Calculated properties

r²SCAN+rVV10 gives a surface Hf atom (bonded to 6 O; 0.8 Å below the adsorbate-free surface's top heavy atom) beside intact adsorbed CHF3 on bare monoclinic HfO2(001) (coverage 0.95 per nm²) (remark: the surface is metastable, as it has a lower form; a bond of the surface opens) a shortest bond length Hf-O of 2.04 Å and a longest bond length Hf-O of 2.27 Å.